Computed values

bare Ru(0001), reaction Ru(tmm)(CO)3 → C7H5O3Ru* + H* (by C-H scission; Ru(tmm)(CO)3 = tricarbonyl(trimethylenemethane)ruthenium) at a full inhibitor layer of pentanenitrile (bound by BuCN → C5H8N* + ½ H2; 2.5 per nm²), less one molecule per cell,, 1.57 nm² cell by optB88-vdW//r2SCAN+rVV10 (remark: not checked against measurements) -> ΔE‡ relative to the separated reactants -2.29 eV, reaction barrier from the adsorbed state 0.52 eV, ΔETS, inhibited minus uninhibited surface, each at its best site 0.43 eV, energy change of reaction from isolated reactants to adsorbed products -2.72 eV
bare Cu(111), intact adsorbed HCHO, coverage 1.14 per nm² by r2SCAN on r2SCAN+rVV10 geometries -> electron work function (EWF) with adsorbate 4.57 eV
self-trapped holes (peroxide, charge state +2) in amorphous In-Zn-O (In:Zn = 5:1), on atoms within a few Å of an O site at the top of the valence band, originally bonded to Zn at 1.87 Å, Zn at 1.88 Å, In at 2.07 Å by HSE06 (relaxed in HSE06) (remark: a learned potential made the glass; not checked against measurements, and a related check on crystals missed; one site in one model) -> U_eff -0.37 eV
dissociation of adsorbed Ta(C2H5)Br4 into Ta(C2H4)Br4* and H* on Al-terminated Al3Ta(110) by RPBE//rev-vdW-DF2 (remark: this method puts whole depositions too far uphill) -> energy change of the surface reaction, each species adsorbed on its own 0.58 eV
amorphous HfO2 surface with an F coverage of 6.7 nm⁻², reaction Hf(TMEDA)* + 4 F* → Hf vacancy + HfF4(TMEDA)(g) (TMEDA = tetramethylethylenediamine) at a top Hf atom (originally bonded to 5 F and 1 O), 1.19 nm² cell by RPBE//r2SCAN+rVV10 (remark: not checked against measurements; a state may be metastable; one patch of a glass that a learned potential made; the surface is metastable, as it has a lower form) -> etch product desorption energy 0.67 eV
wurtzite Al0.75Sc0.25N doped with 16.7% La on the cation sites, (0001) film at +3% biaxial strain, one quasi-random Al28Sc12La8N48 cell, uniform polarization reversal through the layered hexagonal structure by r2SCAN+rVV10 -> mean displacement of the anion sublattice relative to the cation sublattice 0.930 Å, Z* of an anion averaged over its travel -3.06 e
hydroxylated m-ZrO2(-111) with 4.5 × 10¹⁴ bridging OH/cm², reaction [C4H10O3P]H* + Ru(EtCp)2 → [C4H10O3P]Ru(EtCp)* + EtCpH (Ru(EtCp)2 = bis(ethylcyclopentadienyl)ruthenium) at a full inhibitor layer of butylphosphonic acid (bound by BuPO3H2 + OH* → PC4H10O3* + H2O; 4.5 per nm²), less one molecule per cell,, 1.33 nm² cell, gas at 10 Pa by transition-state theory on optB88-vdW//r2SCAN+rVV10 (remark: not checked against measurements; the reference layer relaxed to a lower form; with estimated vibrations) -> Arrhenius activation energy for desorption of the gaseous product at 250 °C 1.21 eV, 250 °C desorption rate constant of the gaseous product, as log10(k/s⁻¹) 4.6
TiAl3 (No. 139), H interstitial migration, at the highest saddle for diffusion in three dimensions, H next to 3 Al by r²SCAN -> shortest H-Al interatomic distance 1.69 Å, distance between the H atom and the closest Al site of the perfect lattice 1.48 Å, hydrogen hopping distance 1.94 Å
(001)-oriented ferroelectric PbTiO3 film (P4mm) sandwiched between short-circuited iridium-terminated IrAl(001) electrodes, 17 cation planes thick, ending in PbO, CsCl-type IrAl strained to fit the film, abrupt single-domain model, planes counted from the interface that the polarization points away from by r2SCAN+rVV10 (remark: not checked against measurements; the electrode is strained by up to 8.3%) -> local cation–anion polar displacement normal to the interface at cation plane 1 0.57 Å, local cation–anion polar displacement normal to the interface at cation plane 2 0.34 Å, local cation–anion polar displacement normal to the interface at cation plane 3 0.47 Å, local cation–anion polar displacement normal to the interface at cation plane 4 0.34 Å, local cation–anion polar displacement normal to the interface at cation plane 5 0.47 Å, local cation–anion polar displacement normal to the interface at cation plane 6 0.34 Å
In-Ga-O in the amorphous phase (In:Ga at. ratio 1:1), Ga atom (bonded to 4 O; 3.79 Å from the defect) at an O vacancy holding two H (charge +2; as one H on metal and a hydroxyl; the missing O was bonded to 1 In and 2 Ga; nearest metals Ga at 1.8 Å, Ga at 1.9 Å, In at 2.4 Å, Ga at 3.4 Å and In at 3.8 Å) by r²SCAN (remark: not checked against measurements; a learned potential made the glass; without the cell's charged background, about 0.2 eV higher per unit of positive charge; with the core hole its sign may differ) -> initial-state Ga 1s core-level binding energy shift relative to the Ga average in the defect-free film 0.12 eV, Ga 1s binding energy shift in the initial-state approximation, relative to the same atom without the defect 0.08 eV
splitting of surface-bound Rh(CH3C(O)CHC(CH2)O)(CO)2 into surface-bound Rh(CO)2 and CH3C(O)CHC(CH2)O on rhodium(111) by optB88-vdW//rev-vdW-DF2 (remark: the same calculation in rev-vdW-DF2 missed its lab check; DFT didn't follow the whole path) -> barrier height from the adsorbed reactant to the transition state 1.01 eV
gas-phase DI process e⁻ + Si(NH2)3 → 2e⁻ + Si(NH2)2⁺ + NH2 by ωB97M-V//ωB97X-D3(BJ) (remark: not checked against measurements) -> thermodynamic energy threshold E_thr at 0 K 10.55 eV